Calculated properties

## La on Hf's site in a stack of amorphous HfO$_2$ between TiN(001) electrodes, site coordinated to 1 N and 5 O, 2.5 Å from the electrode's surface plane at interface 1, 8.6×10¹³ cm⁻²
r2SCAN results
remark: one site in one model; includes a wider rearrangement of the stack; not checked against measurements
defect formation energy at the Fermi energy of the electrode relative to double-hcp lanthanum and hcp hafnium: -0.41 eV

## N_i in an a-Ta$_2$O$_5$ stack between TiN(001) electrodes with 5.2 O/nm² in excess, 0.8 Å from the outermost electrode layer at interface 1, areal density 8.6×10¹³ cm⁻²
PBEsol results
remark: one site in one model; not checked against measurements
ΔE$_f$ at the gate-electrode Fermi level, N$_2$ molecules as reference: 1.77 eV